Calculated properties

α-cristobalite SiO₂(101) surface with 4.9 single silanol groups per nm², band of the bend of OH bonded to Hf and Si (mixed with the Si-O stretch of O bonded to Hf and Si; 2 modes per cell) at the reacting site after the step O-HfBr3* + NH3 → O-HfBr2(NH2)* + HBr (earlier: HfBr4 binds at O-H and loses Br as HBr), A_cell = 1.6 nm² | r²SCAN+rVV10 (remark: not checked against measurements; the product may have lower forms) | infrared intensity (per cell, field normal to the surface): 540 km/mol
OH-terminated α-Al₂O₃(0001) with 15.3 bridging OH nm⁻², band of the bend of OH bonded to two Al (the 3rd highest in wavenumber of 4 such; one mode per cell) at the reacting site after the step O-H* + Si(nPr)Cl3 → O-Si(nPr)Cl2* + HCl, A_cell = 1.4 nm² | PBEsol (remark: not checked against measurements; the product may have lower forms) | infrared intensity (per cell, field normal to the surface): 1.6 km/mol
bare Mo(110), band of the twist of CH2 bonded to two Mo and O (one mode per cell) at the reacting site after the step OMe* → H2C=O* + H* (earlier: OMe is adsorbed alone), 1.1 nm² cell | r²SCAN+rVV10 (remark: not checked against measurements; the product may have lower forms) | infrared intensity (per cell, field normal to the surface): 0.1 km/mol
bare buckled-dimer Ge(100)-p(2×2) surface, band of the rock of CH2 bonded to C and N (mixed with the rock of CH3 bonded to C; the lower in wavenumber of 2 such; 4 modes per cell) at the reacting site after the step Hf(NEtMe)4 → Hf(NEtMe)3* + NEtMe*, A_cell = 1.3 nm² | rev-vdW-DF2 (remark: not checked against measurements; the product may have lower forms) | infrared intensity (per cell, field normal to the surface): 0.6 km/mol
β-Si₃N₄(0001) with 6.0 OH/nm² and 6.0 NH/nm², band of the O-H stretch of hydrogen-bonded OH bonded to Si (2 modes per cell) at the reacting site before the step O-H* + SiMe3(NMe2) → O-SiMe3* + HNMe2, A_cell = 1.5 nm² | rev-vdW-DF2 (remark: not checked against measurements) | infrared intensity (per cell, field normal to the surface): 12 km/mol
hydroxylated monoclinic ZrO2(-111), with 4.5 bridging OH per nm², band of the O-H stretch of weakly hydrogen-bonded OH bonded to two Zr (one mode per cell) at the reacting site after the step O-H* + HfCl4 → O-HfCl3* + HCl, 1.3 nm² cell | PBEsol (remark: not checked against measurements; the product may have lower forms) | infrared intensity (per cell, field normal to the surface): 11 km/mol
H/Si(110) (H-capped everywhere but the reacting site), band of the bend of GeH bonded to Ge and two Si (2 modes per cell) at the reacting site before the step CH3* + H* → CH4(g) (at two bonded surface atoms (Ge-CH3 and Ge-H)), A_cell = 1.3 nm² | PBEsol (remark: not checked against measurements) | infrared intensity (per cell, field normal to the surface): 1.1 km/mol
clean (111) surface of rhodium, band of the rock of CH3 bonded to O (2 modes per cell) at the reacting site before the step OMe* → O* + CH3* (earlier: OMe is adsorbed alone), A_cell = 1.0 nm² | PBEsol (remark: not checked against measurements) | infrared intensity (per cell, field normal to the surface): 0.0 km/mol